Calculated properties

adsorbate-free W(100), one impact of a neutral 15 eV He atom, incident along the normal, on a line that passes 0.19 Å from W 1.5 Å below the top and 0.21 Å from W 4.7 Å below the top, slab at 0 K, depths below the host's highest atom, negative above it by r2SCAN molecular dynamics (remark: one trajectory, not a mean) -> distance from the projectile to its nearest atom (at 14.7 fs) 1.14 Å, distance from the projectile to its nearest atom (at 18.3 fs) 1.77 Å, distance from the projectile to its nearest atom (at 23.8 fs) 1.98 Å, distance from the projectile to its nearest atom (at 26.4 fs) 2.30 Å, distance from the projectile to its nearest atom (at 28.9 fs) 2.75 Å, distance from the projectile to its nearest atom (at 33.9 fs) 3.82 Å
graphite(0001), one impact of a neutral 36 eV Ar atom, incident along the normal, on a line that passes 0.08 Å from C at the top and 1.36 Å from C at the top, slab at 0 K, depths below the host's highest atom, negative above it by r2SCAN molecular dynamics (remark: one trajectory, not a mean) -> distance from the projectile to its nearest atom (at 65.7 fs) 1.84 Å, distance from the projectile to its nearest atom (at 78.4 fs) 2.20 Å, distance from the projectile to its nearest atom (at 88 fs) 3.10 Å, distance from the projectile to its nearest atom (at 97.8 fs) 3.73 Å
adsorbate-free buckled-dimer Si(100)-p(2×2) surface, one impact of a neutral 12 eV He atom, incident along the normal, on a line that passes 1.79 Å from Si at the top and 0.84 Å from Si 1.4 Å below the top, slab at 0 K, depths below the host's highest atom, negative above it by r2SCAN molecular dynamics (remark: one trajectory, not a mean) -> distance from the projectile to its nearest atom (at 18.8 fs) 1.60 Å, distance from the projectile to its nearest atom (at 22.6 fs) 1.34 Å, distance from the projectile to its nearest atom (at 28.7 fs) 1.32 Å, distance from the projectile to its nearest atom (at 35.2 fs) 1.87 Å, distance from the projectile to its nearest atom (at 41.9 fs) 2.48 Å, distance from the projectile to its nearest atom (at 48.2 fs) 3.42 Å
clean monoclinic HfO₂(1̄11) surface, one impact of a neutral 5 eV Cl atom, incident along the normal, aimed at a point 0.1 Å from the highest Hf atom, on a line that passes 1.69 Å from O at the top and 0.10 Å from Hf 0.9 Å below the top, slab at 0 K, depths below the host's highest atom, negative above it by r2SCAN molecular dynamics (remark: one trajectory, not a mean) -> distance from the projectile to its nearest atom (at 72.9 fs) 2.41 Å, distance from the projectile to its nearest atom (at 90.2 fs) 2.77 Å, distance from the projectile to its nearest atom (at 109.6 fs) 3.36 Å